Simulation summary

Calculations on a neutral C vacancy (next to 2 Si and 2 Ta) in TaSiC2 [P-4m2] (32-atom cell) with r²SCAN yield an average outward displacement of the defect's nearest neighbors of -0.154 Å and a maximum host-atom displacement of 0.242 Å. With r²SCAN, we obtain for a neutral S-site vacancy (site 6 of 6) in Zn<sub>7</sub>S<sub>6</sub>Te [R3m] (42-atom cell) an average outward displacement of the defect's nearest neighbors of -0.136 Å and a maximum host-atom displacement of 0.666 Å. Calculations on neutral Ta on the As site (8-fold site) in TaAs<sub>2</sub> [C2/m] (36-atom cell) with r²SCAN yield an average outward displacement of the defect's nearest neighbors of -0.001 Å and a maximum host-atom displacement of 0.184 Å. With r²SCAN, we obtain for a neutral Ni-site vacancy (next to 8 Ni, 2 Ru and 2 Zn) in RuNi<sub>6</sub>Zn [P4/mmm] (32-atom cell) an average outward displacement of the defect's nearest neighbors of -0.022 Å and a maximum host-atom displacement of 0.094 Å.